Calculated properties

| compound | case | method | remark | lowest segregation energy relative to an interstitial site in bulk CoSi₂ (negative = favored) [eV] |
|---|---|---|---|---|
| interstitial F at the Σ3 (112)[1-10] symmetric tilt grain boundary in fluorite CoSi2 | area per solute atom of 1.04 nm² | GGA-PBEsol | not checked against measurements | -2.67 |